HSE06 predicts that RePtS3Se (P3m1) (remark: doubtful: it includes the strain energy of another functional's geometry) has a heat of formation of -0.25 eV atom⁻¹. optB88-vdW predicts that wurtzite CdSe (P63mc) (+2.4% uniaxial strain along [1-100]) has a directional harmonic mean hole mass ⟨1/mh*⟩⁻¹ of 0.136 m_0, an E(ε) − E(0) of 1.915 meV/atom and an applied uniaxial stress (σ > 0 for tension) of 0.893 GPa. Experimentally, unstrained CdSe (P63mc) has a hole mass of 0.6 m_e (density-of-states).